Computed values

The (001) surface of rock-salt NaBr (Fm-3m) (t_film = 11.8 Å) was studied in DFT-r2SCAN (remark: doubtful: it includes the strain energy of another functional's geometry), where its surface formation energy equals 0.17 J m⁻². Experimentally, the (001) surface of NaBr (Fm-3m) has a surface energy of 0.178 J/m² ((001) face, extrapolated to 0 K, cleavage or contact angle).